r²SCAN run on SrTa4O11 (P6322), Cr substituting for Ta (site 1 of 2), 1 in 8 finished: M_tot per cell = 1 μB, max. atomic spin moment ms = 1.057 μB
MVS run on Co2F6Pb (P-31m, no. 162), neutral Pb antisite on the Co site, 27-atom cell finished: M_tot per cell = 15 μB, max. atomic spin moment ms = 2.780 μB